DFT results

* Ba2RbS5U (#71): r2SCAN+rVV10 density of states effective mass for electrons 5.9 m_0, N_C (300 K) 3.6e+20 cm⁻³, separation between the lowest conduction band and the next one of the same spin 0.01 eV, valence band DOS mass 23 m_0, N_V (300 K) 2.7e+21 cm⁻³, spacing between the uppermost valence band and the next one of like spin 0.15 eV
* F4K2OTe (#63): DFT (r2SCAN) density of states effective mass for electrons 2.7 m_0, N_C (300 K) 1.1e+20 cm⁻³, energy difference between the first and second conduction bands 0.33 eV, m_h* 18 m_0, valence band DOS mass 25 m_0, N_V (300 K) 3e+21 cm⁻³
* beta-K2Te2 (#194): r2SCAN+rVV10 density of states effective mass for electrons 0.44 m_0, N_C (300 K) 7.4e+18 cm⁻³, energy difference between the first and second conduction bands 1.12 eV, m_h* 1.2 m_0, valence band DOS mass 1.9 m_0, N_V (300 K) 6.8e+19 cm⁻³
* NiO24P6V5 (#1): r2SCAN+U density of states effective mass for electrons 13 m_0, N_C (300 K) 1.1e+21 cm⁻³, separation between the lowest conduction band and the next one of the same spin 0.52 eV, absolute energy difference between the majority- and minority-spin conduction band edges 0.23 eV, m_h* 23 m_0, valence band DOS mass 8.7 m_0
* Rb2ReBr4F2 (C2/m): r2SCAN+rVV10 density of states effective mass for electrons 11 m_0, N_C (300 K) 8.8e+20 cm⁻³, separation between the lowest conduction band and the next one of the same spin 0.61 eV, m_h* 5.3 m_0, valence band DOS mass 5.5 m_0, N_V (300 K) 3.3e+20 cm⁻³
* CrMgO3 (#2): r2SCAN+U density of states effective mass for electrons 3.5 m_0, N_C (300 K) 1.6e+20 cm⁻³, separation between the lowest conduction band and the next one of the same spin 0.16 eV, absolute energy difference between the majority- and minority-spin conduction band edges 1.56 eV, m_h* 3.4 m_0, valence band DOS mass 3.4 m_0
* CoNb2O9Sr3 (#12): r2SCAN+U density of states effective mass for electrons 0.90 m_0, N_C (300 K) 2.2e+19 cm⁻³, separation between the lowest conduction band and the next one of the same spin 0.22 eV, m_h* 8.6 m_0, valence band DOS mass 10 m_0, N_V (300 K) 8.1e+20 cm⁻³
* AsBiS3 (#62): r2SCAN+rVV10 density of states effective mass for electrons 0.35 m_0, N_C (300 K) 5.2e+18 cm⁻³, energy difference between the first and second conduction bands 0.19 eV, m_h* 0.55 m_0, valence band DOS mass 0.60 m_0, N_V (300 K) 1.2e+19 cm⁻³